First-principles data

[PBEsol] TaMo₇ intermetallic in P4/mmm, neutral molybdenum on the tantalum site (MoTa), supercell size: 32 atoms: density of states within about 0.4 eV of the Fermi level = 0.571 states/eV per atom
[v2-sregTM] beryllium boride Be₄B in P4/nmm, zinc at the beryllium position (ZnBe) (11-fold site), 6.25% Zn substitution: density of states within about 0.4 eV of the Fermi level = 0.098 states/eV per atom
[PET-OMat-S (machine-learned potential)] (100) In₂AlAs₂Sb surface in I-4m2, film 8.6 angstroms in thickness: surface energy = 0.4 J/m²
[MS-PBEl] beryllium zinc telluride BeZn₇Te₈ in Amm2, indium at the zinc position (InZn) (site 1 of 4), sublattice concentration 1/14 (remark: doubtful: it includes the strain energy of another functional's geometry): substitution energy = 1.3 eV
[optPBE-vdW] indium tin selenide InSn₃Se₄ in P4/mmm, neutral selenium vacancy (VSe) (next to 4 In and 2 Sn), 32-atom host supercell, chemical potentials taken from the elemental phases (remark: doubtful: it includes the strain energy of another functional's geometry): defect formation energy = 1.4 eV
[HSE06] TiWMn₄ intermetallic in F-43m, magnesium at the titanium position (MgTi), sublattice concentration 1/4: density of states within about 0.4 eV of the Fermi level = 0.796 states/eV per atom
[PET-OMat-S (machine-learned potential)] cesium technetium bromide Cs₂TcBr₆ in Fm-3m, (110) surface, film 11.1 angstroms in thickness: surface energy = 0.1 J/m²
[r²SCAN] titanium gallium nitride Ti₂GaN in P6₃/mmc, silver at the gallium position (AgGa), sublattice concentration 1/8: lattice constant a = 3.004 Å, lattice constant c = 13.31 Å, mean distance from the doped site to its 12 nearest neighbours = 2.910 Å, change in volume per atom = 0.914 %
[r²SCAN] CdSnGeO5 in C2/c, neutral O vacancy (site 1 of 3), 32-atom cell, from the pure elements: defect formation energy = 4.0 eV
[r2SCAN+D3(BJ)-ATM] Hf₅VC₂N₄ in P3m1, neutral nitrogen on the carbon site (N_C) (next to 3 Hf and 3 V), 48-atom host supercell, chemical potentials taken from the elemental phases (remark: doubtful: it includes the strain energy of another functional's geometry): defect formation energy = -2.0 eV
[optB88-vdW] IrRh₇ intermetallic in Fm-3m, nickel at the iridium position (NiIr), sublattice concentration 1/4 (remark: doubtful: it includes the strain energy of another functional's geometry): substitution energy = 0.1 eV
[LDA] indium aluminum phosphide InAl₇P₈ in Cm, arsenic at the phosphorus position (AsP) (site 4 of 8), sublattice concentration 1/24: calculated widest gap near the Fermi level = 0.906 eV, calculated gap between filled and empty levels = 0.906 eV
[HISS] vanadium niobium oxide VNbO₄ in I4₁/a: calculated band gap = 3.4 eV
[PBEsol] Pt2Ni8Ga in C2/m, (110) surface, 10.4 Å film: work function = 5.0 eV
[PET-OMat-S (machine-learned potential)] Pt₃Au intermetallic in R-3m, neutral interstitial boron atom (Bᵢ), platinum-rich, 36 atoms/cell: defect formation energy = -0.6 eV
[GAM] scandium telluride Sc₂Te₃ in Immm, neutral scandium vacancy (VSc), tellurium-rich, 45 atoms/cell (remark: doubtful: it includes the strain energy of another functional's geometry): defect formation energy = 1.0 eV
[HSE06] CaLaAgSe3 in P21/m, As substituting for Se (next to 1 Ag), 1 in 12 (remark: doubtful: the run may have ended in a false, metastable or unconverged electronic or spin state): calculated widest gap near the Fermi level = 1.395 eV, calculated gap between filled and empty levels = 0.000 eV
[HSE06] A15 Nb3Ge in Pm-3n, Sc substituting for Ge, 6.25% Sc: density of states within about 0.4 eV of the Fermi level = 0.799 states/eV per atom
[r²SCAN] tin silicide Sn₂Si₅ in P1, aluminum at the silicon position (AlSi) (site 10 of 10), sublattice concentration 1/20: density of states within about 0.4 eV of the Fermi level = 0.117 states/eV per atom
[r²SCAN] A15 V₃Pt, ruthenium at the vanadium position (Ru_V), sublattice concentration 1/24: density of states within about 0.4 eV of the Fermi level = 1.128 states/eV per atom
[r2SCAN+D3(BJ)] rhombohedral Bi2Te3 in R-3m, Ge substituting for Bi, 1 in 14: lattice constant a = 4.371 Å, lattice constant c = 31.32 Å, mean distance from the doped site to its 6 nearest neighbours = 3.074 Å, change in volume per atom = -1.944 %
[PBEsol] zirconium zinc silicide Zr₂ZnSi in Amm2: density of states within about 0.4 eV of the Fermi level = 0.667 states/eV per atom
[PBEsol] K2TlCl3 in Immm, (001) surface, 6.7 Å film: electron affinity = 1.3 eV
[optB88-vdW] SnGe3 in Cmcm, (001) surface, 4.2 Å film, hydrogen-capped: ionization potential = 5.1 eV
[r2SCAN+SOC] gold silver antimonide AuAgSb in F-43m, (110) surface, film 9.1 angstroms in thickness: surface energy = 0.5 J/m²
[r2SCAN+D3(BJ)-ATM] copper cadmium aluminum sulfide CuCdAlS₃ in Cm, (010) surface, film 7.6 angstroms in thickness (remark: doubtful: it includes the strain energy of another functional's geometry): surface energy = 0.6 J/m²
[HSE06] (100) Cs₃H₂F surface in I4/mmm, film 10.8 angstroms in thickness: distance between the film's outermost nuclei = 8.806 Å, shortest distance between two atoms = 2.916 Å
[TM] Zr6Al2P in P-62m, neutral Zr interstitial, 27-atom cell: density of states within about 0.4 eV of the Fermi level = 0.860 states/eV per atom
[r2SCAN+SOC] yttrium palladium antimonide YPd₂Sb in P6₃/mmc, neutral antimony vacancy (VSb), 32-atom host supercell, chemical potentials taken from the elemental phases: defect formation energy = 2.7 eV
[PET-MAD-S 1.6 (machine-learned potential)] Cs₂Rb₂Ag₃AuS₂Se₂ in P1: transverse speed of sound in a polycrystal = 1.200 km/s, elastic Debye temperature = 119.9 K
[r2SCAN+D3(BJ)] MgSn2O3 in Pmmn, neutral Mg vacancy, 24-atom cell, from the pure elements: defect formation energy = 5.2 eV
[r2SCAN+D3(BJ)] In₂Te₅(II), nanosheet, 2-layer stack: electron affinity = 4.0 eV